First-principles data

Crystal & Symmetry & Theory & Result \\
\hline
Be2SnSiP4 & I-4 & r2SCAN meta-GGA & mean atomic volume 18.2 Å³/atom \\
Sr$_6$HfO$_8$ & Fm-3m & r2SCAN meta-GGA & ion-clamped dielectric constant (r²SCAN) 3.36 \\
HgSn$_3$SbAs & P2$_1$/m & r2SCAN+rVV10 & ΔH$_f$ 0.03 eV per atom \\
LiGaGe-type LiBeSb & P63mc & HSE06+D3 & computed direct gap E$_g$^dir 1.58 eV; computed fundamental gap including spin–orbit effects 1.04 eV; mass per unit volume 4.90 g/cm^3; energy above the convex hull of competing phases 18 meV/atom \\
Ta$_4$CN$_3$ & Pm-3m & r2SCAN meta-GGA & ΔH$_f$ -0.91 eV per atom \\
Mg$_2$CdO$_3$ & Immm & r2SCAN meta-GGA & mass per unit volume 5.41 g/cm^3; energy above the convex hull of competing phases 84 meV/atom; cohesive energy of the solid 4.49 eV per atom \\
PdAl$_2$ & Fm-3m & r2SCAN meta-GGA & ΔH$_f$ -0.63 eV per atom \\
Gd$_2$ScNbO$_7$ & Imma & r2SCAN meta-GGA & bulk modulus B 177 GPa \\
Na$_3$Sn$_4$S$_8$ & C2/m & r2SCAN+rVV10 & shear modulus 22 GPa; modulus of elasticity 55 GPa \\
Tl3TaO4 & P63 & r2SCANh, of the electrons alone, at long wavelengths & birefringence 0.045; index of refraction (n) 1.923 \\
La$_2$NiSi & Pmc2$_1$ & r2SCAN+rVV10 & ΔH$_f$ -0.56 eV per atom \\
Zr$_2$Se$_3$ & C2/m & r2SCAN meta-GGA & shear modulus 42 GPa; modulus of elasticity 105 GPa \\
wurtz-stannite Cu$_2$MgSiS$_4$ & - & strained cells' stresses (r2SCAN+rVV10) & P-wave modulus (AMSET input) 126 GPa \\
Y$_3$CBi & Pm-3m & Meep, on r2SCAN & wire-grid polarizer extinction ratio at 365 nm 24.0 dB; 365 nm transmittance as a wire-grid polarizer 67 % \\
Zr6ZnBi2 & P-62m & r2SCAN meta-GGA & mass per unit volume 8.36 g/cm^3; energy above the convex hull of competing phases -44 meV/atom; cohesive energy of the solid 4.87 eV per atom; density of states at the Fermi level 0.47 per eV per atom \\
Sc$_2$SbTe & R-3m & r2SCAN, from the optical spectrum & intraband plasma frequency 4.05 eV \\